DFT results

Crystal & Symmetry & System & Method & E$_{vac}$ − E$_F$ [eV] \\
\hline
ReTa$_2$W & Cmmm, No. 65 & (112) surface & r2SCAN & 4.7 \\